Computed values

r2SCAN+rVV10 gives Mn_4 adsorbed on pristine β-Si3N4(0001) (prior to any reaction with the substrate) (remark: this method missed its lab check; an atom lies within the surface; its magnetic state differs between methods; the surface is metastable, as it has a lower form; the flat form isn't level) an E(heaped or upright) − E(flat-lying) of 0.64 eV. RPBE predicts that In_4 cluster on bare TiSi2(001) with the C54 (Strukturbericht) structure (prior to any reaction with the substrate) (remark: the same calculation in r2SCAN+rVV10 missed its lab check; the thin slab distorts; the surface is metastable, as it has a lower form) has an E(heaped or upright) − E(flat-lying) of 0.61 eV. rev-vdW-DF2 gives Mg_2 cluster on α-cristobalite SiO2(101) with 4.9 single silanols per nm² (prior to any reaction with the substrate) (remark: the same calculation in r2SCAN+rVV10 missed its lab check; may include a change of the surface itself) an E(heaped or upright) − E(flat-lying) of 0.09 eV. DFT-PBEsol predicts that a 3-atom Re cluster on bare ZrN(100) (unreacted with the surface) (remark: the same calculation in r2SCAN+rVV10 missed its lab check) has an E(heaped or upright) − E(flat-lying) of 1.32 eV. r2SCAN+rVV10 gives Fe ad-cluster of 3 atoms on Cu(111) (prior to any reaction with the substrate) (remark: this method missed its lab check) an E(heaped or upright) − E(flat-lying) of 1.45 eV. HSE06+D3(BJ)//r2SCAN+rVV10 gives Bi_6 on clean Si(100)-p(2×2) with buckled dimers (prior to any reaction with the substrate) (remark: the same calculation in r2SCAN+rVV10 missed its lab check) an E(heaped or upright) − E(flat-lying) of 0.65 eV. rev-vdW-DF2 predicts that a 5-atom Au nanocluster on a bare rutile TiO2(110) support (prior to any reaction with the substrate) (remark: the same calculation in r2SCAN+rVV10 missed its lab check; depends on the slab's thickness) has an E(heaped or upright) − E(flat-lying) of 0.14 eV. DFT-PBEsol predicts that Sn_4 cluster on the clean GaAs(110) surface (prior to any reaction with the substrate) (remark: the same calculation in r2SCAN+rVV10 missed its lab check; the flat form isn't level) has an E(heaped or upright) − E(flat-lying) of 0.04 eV.